CH2C(C)C(C)CH* → CH2CC* + CHCC* on Ru(10-11) | r2SCAN+rVV10//rev-vdW-DF2 (remark: not checked against measurements) | reaction energy with each species adsorbed separately: -0.31 eV